| Crystal | Symmetry | Theory | ΘD (elastic) [K] |
|---|---|---|---|
| monoclinic ordered Ba0.5Sr0.5Si2 | P2/m, No. 10 | PET-MAD-S 1.6 (machine-learned potential) | 332.9 |
| orthorhombic MgAlGaO4 | Imma, No. 74 | GGA-PBEsol | 691.7 |
| tetragonal Ni5Cu4 | I4/mmm, No. 139 | GGA-PBEsol | 441.3 |
| orthorhombic Mg2La3Au3Sn | Amm2, No. 38 | GGA-PBEsol | 207.4 |
| monoclinic Na3HClF | C2/m, No. 12 | SevenNet-l3i5 (machine-learned potential) | 346.4 |
| monoclinic hafnium disilicide | P21/m, No. 11 | GGA-PBEsol | 459.6 |
| tetragonal Ti5Cu2Ni | I4/mmm, No. 139 | MACE-MPA-0 (machine-learned potential) | 351.2 |
| CaLa5Au6 | Immm | GGA-PBEsol | 161.8 |
| monoclinic PdNi2Ge2 | Pm, No. 6 | GGA-PBEsol | 324.1 |
| orthorhombic RuCo2Rh3Al6 | Pmm2, No. 25 | MACE-MPA-0 (machine-learned potential) | 557.8 |
| tetragonal K2CdSiTe4 | I-42m, No. 121 | GGA-PBEsol | 154.5 |
| monoclinic La4SnPbO10 | P2/m, No. 10 | HSE06 | 404.4 |